Calculated properties

r2SCAN ΔSCF on r2SCAN+rVV10 geometries gives a C atom (bonded to H and 2 C; one of 5 alike) of intact adsorbed aniline on hydroxylated (0001) slab of hexagonal La₂O₃ (OH coverage: 10.0 nm⁻²) (surface concentration Γ = 0.83 nm⁻²) (remark: not checked against measurements; one of several forms of this termination; the surface is metastable, as it has a lower form; a bond of the surface opens) an initial-state part of the C 1s shift (relative to C bonded to H and 2 C in gaseous aniline, a mean over 5 such atoms) of 0.16 eV.

hybrid DFT (HSE06) predicts that the Ga_Al–Va_N complex in aluminum nitride (AlN) (charge +2, spin 1/2, about Cs symmetry, nucleus: Al with 4 N at 1.88 to 1.89 Å, 3.13 Å from the atom with the most spin) has an aluminum-27 nuclear quadrupole coupling eQV_zz/h of 0.83 MHz, a η of 0.65, a net unpaired spin inside the atomic Voronoi polyhedron of 0.004 electrons, a s-projected spin magnetization within the atom's PAW sphere of 0.001 electrons and a PAW-sphere p spin population of the atom of -0.001 electrons.

rev-vdW-DF2//r2SCAN+rVV10 gives the reaction O-GaMe2* + OH → O-GaMe(OH)* + Me (ligand's substitution by a radical; following O-H* + GaMe3 → O-GaMe2* + CH4; the grafted Ga is bonded to one O and one OH of the surface) on hydroxylated (010) surface of β-Ga₂O₃ with terminal and bridging OH densities of 5.8 and 5.8 nm⁻², respectively (A = 1.37 nm² per surface cell) (remark: not checked against measurements; an electron probably moves on adsorption; the surface has already gained unpaired spins) an energy of adsorption before reaction, with negative values for bound states of -1.83 eV.

hybrid DFT (HSE06) gives Cd on Ga's site next to Cd on Ga's site in zinc-blende GaP (F-43m) (charge -1, spin 1/2, about C2v symmetry, nucleus: P with 2 Ga at 2.30 Å and 2 Cd at 2.52 Å, with the most spin) (remark: the isotropic part lacks core polarization) an isotropic hfcc a(³¹P) of 73.1 MHz and an anisotropic part of the ³¹P hyperfine tensor, (A∥ − a_iso)/2 of 130 MHz.